Computed values

TiO₂:Al (rutile, 2 Al_Ti + 1 V_O in 8 f.u.), lowest arrangement found, (101) film at +2% biaxial strain, space group P1, the ideal rutile cell's axes by PBEsol on r2SCAN+rVV10 geometries (remark: not checked against measurements) → mean Born effective charge of Al along a 3.43 e, mean Born effective charge of Al along b 3.47 e, mean Born effective charge of Al along c 3.54 e, mean Born effective charge of Ti along a 4.97 e, mean Born effective charge of Ti along b 5.02 e, mean Born effective charge of Ti along c 6.35 e